DFT results

At the PBEsol level, K10N3Br (space group P-6m2) shows an enthalpy of formation of 0.16 eV/atom.

At the PET-OMAD-S+D3(BJ) (machine-learned potential) level, trigonal In4 S2 Se1 Te1 (space group P3m1) shows an enthalpy of formation of -0.43 eV/atom.